Calculated properties

monoclinic Sc6SbSe5 in C2/m
functional: r²SCAN
modulus of rigidity: 44 GPa
Young's modulus (Y): 112 GPa

orthorhombic ZrMoN2 in Pnma, double counting: following, bands: r2scan, kelvin: 600
functional: r²SCAN+DMFT at 600 K
minimum of the magnetic-ion character at the VBM and at the CBM (DMFT, 0 if gapless or if the gap is set by a wide band): 0.00 %

orthorhombic Y3Cu2 in Cmmm
functional: r²SCAN
remark: the crystal is unstable
exothermicity of the H2 uptake reaction: 2.57 eV per molecule

orthorhombic ytterbium manganite
functional: HSE06
magnetization M: 1.00 μB per atom